Calculated properties

When the V<sub>C</sub>-P<sub>C</sub> associate in 4H-silicon carbide (at two h-type C lattice sites, spin moment 1 μB in the 0 charge state and 0 μB in the -1 charge state) is calculated with r2SCAN + one-dimensional multiphonon theory with HSE06 coupling (remark: one charge is never the lowest (negative U); the carrier changes its orbital on the way; from an extrapolated curve; other routes probably dominate; such values missed their lab check badly, and real capture can be far faster), the direct multiphonon capture cross-section at 300 K (hole capture at charge -1) is 2.5e-19 cm².

We ran HISS + one-dimensional multiphonon theory with HSE06 coupling on the point defect In<sub>Hf</sub> in HfO<sub>2</sub> (hafnium oxide) (Pca2<sub>1</sub>) (μ<sub>tot</sub>(q = -2) = 1 μB, μ<sub>tot</sub>(q = -3) = 0 μB) (remark: one charge is never the lowest (negative U); the same atoms are lower as another defect; such values missed their lab check badly, and real capture can be far faster) and found that its direct multiphonon capture cross-section at 300 K (electron capture at charge -2) is 1.7e-19 cm².